Computed values

Calculations on an O atom (bonded to 3 In at 2.05 to 2.19 Å) in a-In2O3 (defect-free, quenched sample 3) with r²SCAN (remark: such values missed their lab check; a learned potential made the glass) yield a ¹⁷O quadrupolar coupling constant C_Q of 4.82 MHz and an asymmetry parameter η of the electric field gradient tensor of 0.10.
With HSE, we obtain for the point defect P_O in Mg1 O1 (space group Fm-3m) (remark: not checked against measurements) a 300 K emission peak width (FWHM) for capture of a CBM electron by the 0 charge state of 0.73 eV.
With transition-state theory on optB88-vdW//r²SCAN+rVV10, we obtain for the reaction N-H* + butanal → N-(butanal·H)* on a-Si3N4 surface bearing 4.3 NH2 groups and 4.3 NH groups per nm² (1.16 nm² cell, gas at 10 Pa) (remark: r2SCAN+rVV10 missed its lab check on sticking probabilities; includes a surface proton's move; its edge-sharing tetrahedra may be unusually reactive; one patch of a glass that a learned potential made; the product can fall back, so it assumes a further step that takes 1 s; the slab has a lower form; with estimated vibrations) a log10 of the net turnover frequency in s⁻¹ at 150 °C, neglecting competing reactions of -13.4, a log10 of the net turnover frequency in s⁻¹ at 250 °C, neglecting competing reactions of -13.7, a log10 of the net turnover frequency in s⁻¹ at 350 °C, neglecting competing reactions of -13.8 and a log10 of the net turnover frequency in s⁻¹ at 450 °C, neglecting competing reactions of -13.9.
Calculations on the reaction C2H5O* → C2H4O + H* at a full inhibitor layer of ethanol (bound by EtOH + OH* → C2H5O* + H2O; 3.4 per nm²) on amorphous WO3 with 4.1 OH per nm² (a model of tungsten's native oxide) (1.46 nm² cell) with transition-state theory on r²SCAN+rVV10 (remark: this method missed its lab check on layers' densities and losses; may be too low, as electrons probably enter the slab's coarsely sampled conduction band; one patch of a glass that a learned potential made; with estimated vibrations) yield a base-10 logarithm of the forward frequency factor in s⁻¹ at 250 °C of 12.9 and a lg(k_forward/s⁻¹) at 250 °C of -7.2.
With LAK on r²SCAN geometries, we obtain for an O atom (bonded to 1 In, 1 Ga and 1 Zn; 2.76 Å from the defect) at an O vacancy holding one H (charge -1; as H on metal; the missing O was bonded to 2 In and 1 Ga; nearest metals Zn at 1.5 Å, In at 1.9 Å, Zn at 2.1 Å, Zn at 2.6 Å and Ga at 3.0 Å) in a-InGaZnO4 obtained at a quenching rate of 270 K ps⁻¹ (remark: such values missed their lab check; a learned potential made the glass; metals trap two of the electrons, and in HSE06 such forms are almost never as stable as charge +1; includes a lasting rearrangement of the glass) a ¹⁷O quadrupolar coupling constant C_Q of 5.82 MHz.
With GGA-PBEsol, we obtain for polar orthorhombic (Pca21) Hf0.5Zr0.5O2 with Ti on 6.25% of the cation sites ((111) film at +1% biaxial strain, one quasi-random Hf15Zr15Ti2O64 cell, uniform polarization reversal with the polar and spacer layers swapping roles) (remark: not checked against measurements) a relative energy of the reversed state (initial state = 0, dopants not redistributed) of -0.1 meV per formula unit and a spontaneous polarization Ps (half the switched charge along c) of 50.3 μC/cm².
Calculations on Cp adsorbed on Rh(111) with optB88-vdW//rev-vdW-DF2 (remark: the same calculation in rev-vdW-DF2 missed its lab check) yield a ΔEf [CH4(g)/H2(g) reference] of 3.69 eV.
Calculations on the CH3CH2CH2CH adsorbate on the Al/Rh-terminated RhAl(110) facet with RPBE//rev-vdW-DF2 (remark: the same calculation in rev-vdW-DF2 missed its lab check) yield a ΔEf [CH4(g)/H2(g) reference] of 4.19 eV.
With r²SCAN, we obtain for the point defect Cu_i in o-HfO2 (space group Pca21) (in the lowest form on its migration path) (remark: not checked against measurements) a relaxation volume for q = +1, EF at the VBM of 9.0 Å³ and a relaxation volume of the defect with charge +1, electron chemical potential at the CBM of 10.8 Å³.
With r²SCAN+rVV10, we obtain for the reaction [C4H9O3P]H* + MoOCl4 → [C4H9O3P]MoOCl3* + HCl at a full inhibitor layer of butylphosphonic acid (bound by BuPO3H2 + OH* → PC4H10O3* + H2O; 3.4 per nm²) on a-SiO2 with a surface OH coverage of 4.1 per nm² (1.45 nm² cell) (remark: an unconfirmed saddle; one patch of a glass that a learned potential made; the slab has a lower form) a Bader partial charge on the reacting O atom in the transition-state structure of -1.48 e, a Bader partial charge on the reacting H atom in the transition-state structure of 0.49 e, a Bader partial charge on the reacting Mo atom in the transition-state structure of 2.46 e and a Bader partial charge on the reacting Cl atom in the transition-state structure of -0.38 e.
Calculations on an N atom (in C3H8N; bonded to 2 C, and to Si of the surface) of the adsorbed product of the step Si-H* + Hf(NEtMe)4 → Si-NEtMe* + HfH(NEtMe)3 on Si(100)-(2×1) with the dangling bond of every dimer atom saturated by one H (coverage 0.85 per nm²) with HSE06 ΔSCF on r²SCAN+rVV10 geometries (remark: not checked against measurements; the product may have lower forms) yield a N 1s binding energy shift vs. N bound to 2 C and Hf in gaseous TEMAH of -0.14 eV.
Calculations on the point defect Zn_Ti in Si2 Ti1 (space group Fddd) (with a the shortest axis and c the longest) with r²SCAN + defect scattering theory (remark: not checked against measurements) yield an orientationally averaged specific residual resistivity (dilute limit) of 35.8 μΩ cm per at.%, a dρ_0,a/dc (c → 0) of 36.0 μΩ cm per at.%, a Δρ0,b/c in the dilute limit of 33.8 μΩ cm per at.% and a Δρ0,c per at.% in the dilute limit of 37.5 μΩ cm per at.%.